BeMg₂SeS₂ in Cm, monoclinic by HSE → computed band gap 3.9 eV
In5N3As2 in R-3m, (11-20) surface, 5.2 Å film by HSE12s → computed band gap 0.2 eV
YNbN₂O in Pmc2₁, orthorhombic by r²SCAN → computed band gap 2.4 eV
Bi₃AsS₃ in P2₁/m, monoclinic by HSE → computed band gap 0.9 eV
LaYRhCu, (110) slab, film thickness ~10 Å by HSE → computed band gap 0.0 eV
GaAl4N5 in Immm, (001) surface, 7.2 Å film by HSE → computed band gap 1.8 eV
MgGa2, (0001) film, about 10 Å thick, with In for the outermost Ga by HSE → computed band gap 0.0 eV
InNiBi (110) in F4̄3m, cubic, 4.5 Å slab by r²SCAN → computed band gap 0.0 eV
chalcopyrite ZnSnSb₂ by PBE0 → computed band gap 1.1 eV; vs measured: band gap = 0.4 eV (chalcopyrite, 298 K)
NiTi in P31m by r²SCAN → computed band gap 0.0 eV; vs measured: NiTi (austenite, Pm-3m): band gap = 0 eV (metallic, no gap)
K₂BC₃N₃ (010) in Fdd2, orthorhombic, 6.6 Å slab by HSE → computed band gap 3.2 eV
LaAgZn₂ (001) in Pnma, orthorhombic, 10.2 Å slab by HSE → computed band gap 0.0 eV